Crystal  Case  Theory  Remark  Result
4H-SiC(000-1) that is otherwise covered with H  reaction H(g) + Cl* → HCl(g) (abstraction by a radical) at a surface C atom, neighbouring C atom carrying H, lateral cell area 0.98 nm²  r²SCAN+rVV10  -  R(H-Cl) in the transition-state geometry, new bond 1.97 Å; d(C–Cl) at the TS (bond cleaved) 1.90 Å; lower bound on the TS imaginary frequency 346 cm⁻¹
gas-phase reaction Hf(OtBu)4 → Hf(OH)(OtBu)3 + Me2C=CH2  -  ωB97M(2)//PBE0-D3(BJ)  not checked against measurements  enthalpy of reaction at 298 K 78.2 kJ mol⁻¹
(101) face of alpha-cristobalite SiO2 carrying 4.9 hydroxyls per square nanometre as single silanols  Zr atom (in C9H17N2Zr; bonded to 2 N and 5 C, and to O of the surface) of the adsorbed product of the step O-H* + ZrCp(NMe2)3 → O-Zr(C5H5)(NMe2)2* + HNMe2, surface coverage 0.61 nm⁻²  r²SCAN+rVV10  the product may have lower forms  distance from Zr to its nearest bonded N neighbour 2.02 Å; maximum Zr–N bond length 2.13 Å; distance from Zr to its nearest bonded C neighbour 2.51 Å; maximum Zr–C bond length 2.55 Å; Zr–O bond length to the surface 2.00 Å; perpendicular height above the outermost heavy atom of the adsorbate-free substrate 1.8 Å
interstitial chlorine in amorphous indium gallium oxide (In:Ga = 2:1)  charge -1, as a chloride ion, with Cl bonded to In at 2.51 Å, In at 2.53 Å  r2SCAN  a learned potential made the glass  wavenumber of the highest harmonic normal mode of the defect in a frozen host 270 cm⁻¹; net Bader charge of that chlorine atom -0.63 e